With transition-state theory on rev-vdW-DF2//r2SCAN+rVV10, we obtain for the reaction Hf(NEtMe)4 → HfC12H32N4(H)* (in which the surface's O-H bond parts, with what it took from the surface in brackets; Hf(NEtMe)4 = tetrakis(ethylmethylamido)hafnium) at a full inhibitor layer of butylphosphonic acid (bound by BuPO3H2 + OH* → PC4H10O3* + H2O; 3.3 per nm²), less one molecule per cell, on amorphous HfO₂ surface with an OH density of 6.7 nm⁻² (in-plane cell area 1.19 nm², pressure of the gas 10 Pa) (remark: not checked against measurements; from a constrained structure, not a true saddle; one patch of a glass that a learned potential made; the product can fall back, so it assumes a further step that takes 1 s; with estimated vibrations) a log10 of the net turnover frequency in s⁻¹ at 150 °C, neglecting competing reactions of 0.2, a log10 of the net turnover frequency in s⁻¹ at 250 °C, neglecting competing reactions of -3.4 and a log10 of the net turnover frequency in s⁻¹ at 350 °C, neglecting competing reactions of -5.8.
With r2SCAN+rVV10, we obtain for HfCl4 adsorbed on a full inhibitor layer of phenol (bound by phenol + OH* → C6H5O* + H2O; 4.1 per nm²) on amorphous SiO₂ surface with an OH density of 4.1 nm⁻² (supercell area of 1.45 nm²) (remark: one patch of a glass that a learned potential made; the slab has a lower form) a closest Cl···H contact, Cl of the molecule to H of an inhibitor of 2.84 Å, a Hf height of the precursor above the pristine layer's top heavy atom of 0.3 Å and a Bader net charge of the adsorbate of -0.01 e.
Calculations on the reaction MoCl5 → MoCl4* + Cl* at a full inhibitor layer of p-toluidine (bound by toluidine → C7H8N* + ½ H2; 5.6 per nm²), less one molecule per cell, on pristine (100) surface of TiN (supercell area of 1.78 nm²) with rev-vdW-DF2//r2SCAN+rVV10 (remark: not checked against measurements; from a constrained structure, not a true saddle; the top may be a constrained point on the way into the layer) yield a transition-state energy relative to the separated reactants of 1.35 eV and an increase in TS energy caused by the inhibitor, relative to the uninhibited surface, each at its best site of 6.18 eV.
With transition-state theory on r2SCAN+rVV10, we obtain for the reaction MoCl5 → MoCl4* + Cl* at a full inhibitor layer of imidazole (bound by imidazole → C3H3N2* + ½ H2; 6.1 per nm²) on bare W(110) (1.48 nm² cell, gas at 10 Pa) (remark: not checked against measurements; each molecule is taken to wait as the bound ion; the adsorbed precursor is ionized, so this holds only at about one per cell; the inhibitors move aside, over an unknown barrier; with estimated vibrations) a log₁₀ of the Arrhenius prefactor for the surface reaction starting from the adsorbed state, in s⁻¹, at 400 °C of 11.4 and a log10 k_fwd (k_fwd in s⁻¹, adsorbed reactant) at 400 °C of 2.7.
Calculations on the reaction [C4H9S]* + TiI4 → I* + [C4H9S]TiI3 at a full inhibitor layer of butanethiol (bound by BuSH → C4H9S* + ½ H2; 5.7 per nm²) on bare Ru(0001) (1.57 nm² cell, gas at 10 Pa) with transition-state theory on r2SCAN+rVV10 (remark: not checked against measurements; a higher saddle may lie on the way; an inhibitor lifts off the surface, over an unknown barrier; from a constrained structure, not a true saddle; includes a rearrangement of the surface; the top may be a constrained point on the way into the layer; with estimated vibrations) yield a k_B T² d ln k/dT for the reaction from the adsorbed state at 400 °C of 2.52 eV, a log₁₀ of the Arrhenius prefactor for the surface reaction starting from the adsorbed state, in s⁻¹, at 400 °C of 12.4, a log10 k_fwd (k_fwd in s⁻¹, adsorbed reactant) at 400 °C of -6.4, a log10 of the reverse rate constant in s⁻¹ at 400 °C of 1.8 and a log10 of the reactive uptake coefficient at 400 °C of -18.7.
With r2SCAN+rVV10, we obtain for the reaction HfCp(NMe2)3 → C11H22HfN3* + H* (by C-H scission; HfCp(NMe2)3 = (cyclopentadienyl)tris(dimethylamido)hafnium) at a full inhibitor layer of thiophene (bound by thiophene → C4H3S* + ½ H2; 4.7 per nm²) on bare Cu(111) (1.48 nm² cell) a reacting C-H distance at the transition state of 1.77 Å, a reacting H-Cu distance at the transition state of 1.83 Å and a reacting C-Cu distance at the transition state of 3.13 Å.